Calculated properties

With PET-OMat-S (machine-learned potential), we obtain for tetragonal La$_2$NiSnO$_6$ (space group #123) a cell volume per atom of 13 Å^3/atom.
Calculations on K2TaSbO6 (space group P4/mmm) (+3% uniaxial strain along [110]) with HSE06@PBE yield a theoretical E$_g$ of 2.2 eV.
Calculations on monoclinic MgCd$_3$Te$_4$ (space group #8) (-1.2% biaxial strain in the (010) plane) with LDA yield a theoretical E$_g$ of 1.0 eV.
Calculations on tetragonal Cu$_2$InGaS$_4$ (space group #82) with rSCAN (remark: doubtful: it includes the strain energy of another functional's geometry) yield a ΔH$_f$ of -0.7 eV/atom.